Q: What does r2SCAN meta-GGA give for Ca3MgN (P21/m)?
A: The net moment is 0.00 μB per atom.